| formula | case | functional | remark | result |
|---|---|---|---|---|
| W/W via interface, bcc (110) on both sides, with 28.2 O atoms/nm² at the interface | listed from the bottom up, close-packed rows parallel | LAK + Landauer transport | the same calculation in r2SCAN missed its lab check on sharp joins of pure metals; an idealized interface; a lower structure may exist | specific resistance 106 fΩ m²; mean electron reflection probability 98.7 %; Landauer conductance per area 0.009285 ×10¹⁵ S/m² |
| asymmetric 48.6° grain boundary (2 -5 0)/(-14 -1 8) (Σ87) in fcc Ir | - | r²SCAN + Landauer transport | this method missed its lab check | specific resistance 0.629 fΩ m²; mean electron reflection probability (incident from the (2 -5 0) grain) 56.3 %; mean electron reflection probability (incident from the (-14 -1 8) grain) 56.2 %; Landauer conductance per area 0.8943 ×10¹⁵ S/m² |
| Σ57 (871)[-111] symmetric tilt grain boundary in fcc Al | - | LAK + Landauer transport | the same calculation in r2SCAN missed its lab check; may depend on the cell's size | specific resistance 0.240 fΩ m²; mean electron reflection probability 24.3 %; Landauer conductance per area 1.015 ×10¹⁵ S/m² |
| the Σ25 (710)[001] symmetric tilt grain boundary in fcc Rh | - | PBEsol + Landauer transport | the same calculation in r2SCAN missed its lab check | specific resistance 0.269 fΩ m²; mean electron reflection probability 38.9 %; Landauer conductance per area 1.444 ×10¹⁵ S/m² |